Calculated properties

## the reaction 1/2 [RhCl(CO)2]2(g) + HCHO(g) → Rh(s) + 3 CO(g) + 1/2 H2(g) + HCl(g)
r²SCAN+rVV10//rev-vdW-DF2 results
remark: this method missed its lab check, putting depositions too far uphill
ΔG_rxn (200 °C, each gas at 1 bar): 0.04 eV
ΔG_rxn (300 °C, each gas at 1 bar): -0.36 eV